Simulation summary

BEEF-vdW on rescaled rev-vdW-DF2 geometries run on substitutional Ir at the Co site 0.9 Å below the Co/Si-terminated CoSi(100) surface (remark: the same calculation in rev-vdW-DF2 missed its lab check on pure metals) finished: segregation energy (from the like site 4.3 Å deep, negative if this site is favored) = -0.50 eV